Q: What does rev-vdW-DF2 give for substitutional Ni at the Mo site 3.1 Å below the Si-terminated (112) surface of tetragonal MoSi$_2$?
A: The h_Ni above the clean-surface top atomic plane is -3.34 Å, the off-site relaxation distance of nickel is 0.29 Å, the nearest-neighbor Ni–Si distance is 2.38 Å, the net charge on nickel (Bader partitioning) is -0.34 e and the maximum displacement of the host atoms is 0.40 Å.

Task: estimate the rev-vdW-DF2 result for the CoSi$_2$(110) slab with one Ni atom substituted at the Co site 3.8 Å below its Co/Si-terminated surface.
Answer: h_Ni above the clean-surface top atomic plane -3.77 Å, off-site relaxation distance of nickel 0.02 Å, nearest-neighbor Ni–Si distance 2.34 Å, net charge on nickel (Bader partitioning) -1.03 e and maximum displacement of the host atoms 0.05 Å